{"formula": "fluorinated hexagonal wurtzite (P6_3mc) ZnO(101̄0) with 11.9 F/nm²", "case": "ligand transfer F* + B(OCH3)3 → OCH3* + BF(OCH3)2, which hands OCH3 to a top Zn atom (originally bonded to 4 F and 1 O), 1.34 nm² slab cell", "xc": "RPBE//r2SCAN+rVV10", "remark": "r2SCAN+rVV10 missed its lab check on barriers; a higher saddle may lie on the way; a lower path may exist; the saddle covers only part of the step; the surface is metastable, as it has a lower form", "reverse barrier (from the adsorbed products) [eV]": 0.13}
{"formula": "otherwise unpassivated Si(001)-(2×1)", "case": "reaction AsH* → As* + H* (decomposition of an adsorbed fragment; the group's H moves to a surface Si atom that is two bonds from its site) bridging the two atoms of one dimer (Si and Si), in-plane supercell area 2.36 nm²", "xc": "rev-vdW-DF2//r2SCAN+rVV10", "remark": "r2SCAN+rVV10 missed its lab check on barriers; a spin crossing wasn't calculated; its electronic state is in doubt; the path was followed in a higher electronic state", "reverse barrier [eV]": 0.64}